Simulation summary

* TlScTi7O16 (P1): r²SCANh calculated band gap 4.42 eV
* MgCdS2 (I-42d): DFT-HSE06 calculated band gap 3.23 eV
* HgPo (P4_2/mnm): r²SCAN+rVV10 calculated band gap 0.00 eV
* Ni6ZrO8 (Fm-3m): DFT-HSE06 calculated band gap 3.35 eV
* BeCo2N2 (Pm), no spin: DFT-r2SCAN calculated band gap 0.00 eV
* HgCdBe2Te4 (I-42m): DD-r²SCANH with spin-orbit coupling calculated band gap 1.57 eV
* K3CuO2 (P4_2/mnm): r²SCAN+U calculated band gap 2.37 eV
* Sr2CeHfO6 (P2_1/c): DFT-HSE06 calculated band gap 4.32 eV
* LiZnTaO4 (Imma): r²SCANh calculated band gap 3.56 eV
* Ca2Ga2O5 (Pnma): DFT-HSE06 calculated band gap 4.05 eV
* La2ThO (P4/nmm): r²SCAN+rVV10 calculated band gap 0.00 eV
* Li2TiO2 (P63/mmc), start: r²SCAN: GW (G0W0 from r²SCAN) calculated band gap 1.62 eV
* Ge2Si2BrCl (P-3m1): DFT-HSE06 calculated band gap 1.29 eV
* NaScTi7O16 (Pmm2): B3LYP calculated band gap 4.80 eV
* Zn3BeSi2O8 (C2): DFT-HSE06 calculated band gap 4.97 eV
* BeWO4 (I-4): DFT-HSE06 calculated band gap 6.48 eV